First-principles data

Crystal & Symmetry & Theory & Remark & E$_{form}$ [eV/atom] \\
\hline
NiAgSn6 & P-3 & DFT (r2SCAN) & - & 0.1 \\
La2AsBr2 & P-3m1 & r²SCAN+D3(BJ) & - & -2.2 \\
FeCu$_4$Ni$_4$ & I4/mmm, No. 139 & DFT (r2SCAN) & doubtful: it includes the strain energy of another functional's geometry & 0.0 \\
Li2TiI6 & P-31m & vdW-DF-C09 & - & -1.6 \\
GaAl$_3$BN$_5$ & R3m, No. 160 & PET-OMAD-S (machine-learned potential) & - & -1.1 \\
CrTiNbN3 & P3m1 & DFT-LDA & doubtful: it includes the strain energy of another functional's geometry & -1.4 \\
CdGeO$_3$ perovskite & Pnma, No. 62 & DFT (PBEsol) & - & -1.5 \\
Pd$_5$CuP & P4/mmm, No. 123 & rSCAN & doubtful: it includes the strain energy of another functional's geometry & -0.3 \\
BeMgO$_2$ & I$\bar{4}$2d, No. 122 & hybrid DFT (HSE06) & - & -2.7 \\
Hf$_2$WCo$_3$AlGe$_2$ & Pm, No. 6 & DFT (r2SCAN) & - & -0.3 \\
FeRh$_6$Pd & Pmm2, No. 25 & MACE-MPA-0 (machine-learned potential) & not the ground state & 0.0 \\
Cd$_2$GeSe$_4$ & I$\bar{4}$, No. 82 & LAK & doubtful: it includes the strain energy of another functional's geometry & -0.6 \\
TaPtS4 & P2/m & HSE06+D3(BJ) & - & -0.7 \\
Hf3NbMn4 & Pmmm & DFT (r2SCAN) & doubtful: it includes the strain energy of another functional's geometry & 0.0 \\
V$_7$Ag & I4/mmm, No. 139 & hybrid DFT (HSE06) & doubtful: it includes the strain energy of another functional's geometry & 0.1 \\
SrAg6F8 & R-3 & PET-MAD-S 1.6 (machine-learned potential) & - & -1.7 \\